First-principles data

Zn incorporated on the Cu sublattice (Zn(Cu)) (next to 3 In and 6 Y) in YCuIn (No. 157) (1 in 9) was studied in r2SCAN, where its density of states within about 0.4 eV of the Fermi level equals 0.478 states/eV per atom.
Within PBEsol, Nb3Mo3PbGe (No. 146) is found to have a density of states within about 0.4 eV of the Fermi level of 0.472 states/eV per atom.
TaNbC2 (No. 129) was studied in PBEsol, where its density of states within about 0.4 eV of the Fermi level equals 0.333 states/eV per atom.
Ge substituting for Sb in NiSbS (P213) (1 in 8) was studied in PBEsol, where its density of states within about 0.4 eV of the Fermi level equals 0.453 states/eV per atom.
Within LDA, Au incorporated on the Cu sublattice (Au(Cu)) (next to 2 Al, 6 Cu, 2 Nb and 2 Ta) in TaNbCu3Al3 (No. 99) (1 in 12) is found to have a density of states within about 0.4 eV of the Fermi level of 0.557 states/eV per atom.
The neutral Au vacancy (V(Au)) (site 1 of 3) in Ba2Au4Zn3Ga (No. 115) (30-atom cell) was studied in HSE06, where its density of states within about 0.4 eV of the Fermi level equals 0.418 states/eV per atom.
MgRuO4 (I41/a) was studied in AM05, where its density of states within about 0.4 eV of the Fermi level equals 0.580 states/eV per atom, its spin polarisation near the Fermi level equals 9.47 % and its largest spin moment on one atom equals 0.530 μB.
HfPt6Ag (No. 123) was studied in LDA (VWN), where its density of states within about 0.4 eV of the Fermi level equals 0.787 states/eV per atom.
A neutral Si vacancy (site 4 of 8) in GeSi4C2 (Cm) (42-atom cell) was studied in HSE06, where its density of states within about 0.4 eV of the Fermi level equals 0.124 states/eV per atom.
Hf6ZrCN6 (No. 160) was studied in r2SCAN, where its density of states within about 0.4 eV of the Fermi level equals 0.265 states/eV per atom.
Ba2Sr6Au (No. 225) was studied in HSE12s, where its density of states within about 0.4 eV of the Fermi level equals 1.045 states/eV per atom.
MnAl12 (Im-3) was studied in WC, where its density of states within about 0.4 eV of the Fermi level equals 0.309 states/eV per atom.
Within HISS, Cu incorporated on the Pt sublattice (Cu(Pt)) (3-fold site) in Pt2S3 (No. 166) (1 in 12) is found to have a density of states within about 0.4 eV of the Fermi level of 0.165 states/eV per atom.
Within rev-vdW-DF2, Ca2In (No. 62) is found to have a density of states within about 0.4 eV of the Fermi level of 0.783 states/eV per atom.
Within SOGGA, a neutral Y vacancy (next to 2 Al and 4 S) in Y4AlS3 (Cmmm) (32-atom cell) is found to have a density of states within about 0.4 eV of the Fermi level of 0.409 states/eV per atom.
A neutral H interstitial in Nb2Cr (I4/mmm) (27-atom cell) was studied in HSEsol, where its density of states within about 0.4 eV of the Fermi level equals 0.728 states/eV per atom.
Within PBEsol, Cr incorporated on the Mo sublattice (Cr(Mo)) in Ta6NbMo (No. 65) (1 in 4) is found to have a density of states within about 0.4 eV of the Fermi level of 1.237 states/eV per atom.
In incorporated on the Si sublattice (In(Si)) (next to 1 Si, 5 Ti and 3 Zr) in Zr2Ti3Si4 (No. 14) (1 in 16) was studied in vdW-DF-C09, where its density of states within about 0.4 eV of the Fermi level equals 0.657 states/eV per atom.
Within LDA, Ba4In4AsP3 (No. 6) is found to have a density of states within about 0.4 eV of the Fermi level of 0.216 states/eV per atom.
Pb substituting for Sb in Zr6VSb2 (P31m) (1 in 6) was studied in HSE03, where its density of states within about 0.4 eV of the Fermi level equals 0.696 states/eV per atom.
Within HSE06, Co incorporated on the Ni sublattice (Co(Ni)) in Ca2Ni6GeC (No. 166) (1 in 24) is found to have a density of states within about 0.4 eV of the Fermi level of 0.317 states/eV per atom.
Within HSEsol, Y2HfIr3 (No. 123) (remark: doubtful) is found to have a density of states within about 0.4 eV of the Fermi level of 0.283 states/eV per atom.
Pb incorporated on the Ge sublattice (Pb(Ge)) (next to 6 Fe and 3 Mn) in MnFeGe (No. 157) (1 in 9) was studied in LDA, where its density of states within about 0.4 eV of the Fermi level equals 0.891 states/eV per atom, its spin polarisation near the Fermi level equals -17.23 % and its largest spin moment on one atom equals 2.898 μB.
Within HISS, the neutral Ca vacancy (V(Ca)) (next to 3 Au and 4 Pt) in Ca2PtAu (No. 38) (24-atom cell) is found to have a density of states within about 0.4 eV of the Fermi level of 0.280 states/eV per atom.
Within HSE06, Ba substituting for La (next to 2 Ge and 1 In) in La4InGe (P21/m) (1 in 16) is found to have a density of states within about 0.4 eV of the Fermi level of 0.815 states/eV per atom.
Ba2Mg3Al (No. 166) was studied in SG4, where its density of states within about 0.4 eV of the Fermi level equals 0.800 states/eV per atom.
Within rev-vdW-DF2, LaZr7Si4 (No. 71) (close pair) is found to have a density of states within about 0.4 eV of the Fermi level of 0.773 states/eV per atom.
Within vdW-DF-C09, Co incorporated on the Ru sublattice (Co(Ru)) in Mo3Ru (No. 223) (25% Co) is found to have a density of states within about 0.4 eV of the Fermi level of 1.118 states/eV per atom, a net spin moment of the cell of 0.000 μB and a largest spin moment on one atom of 0.000 μB.
A neutral Sn-on-Ge antisite (site 2 of 4) in SnSi5C2Ge4 (P1) (24-atom cell) was studied in HSE06 (remark: doubtful: the cells may differ in a second way, such as a distortion that only some of them made, so their differences needn't come from the stated change), where its density of states within about 0.4 eV of the Fermi level equals 0.161 states/eV per atom.
Within r2SCAN, As incorporated on the O sublattice (As(O)) in rutile IrO2 (1 in 16) is found to have a density of states within about 0.4 eV of the Fermi level of 0.461 states/eV per atom.
Within PBEsol, Fe2SN3 (No. 6) is found to have a density of states within about 0.4 eV of the Fermi level of 0.552 states/eV per atom, a spin polarisation near the Fermi level of 4.60 %, a shear modulus (Hill average) of 165.5 GPa, a Young's modulus (Hill average) of 401.7 GPa, a highest zone-centre vibration of the computed cell of 949.8 cm⁻¹ and a largest spin moment on one atom of 0.657 μB.
hexagonal PdTe was studied in LDA, where its density of states within about 0.4 eV of the Fermi level equals 0.525 states/eV per atom.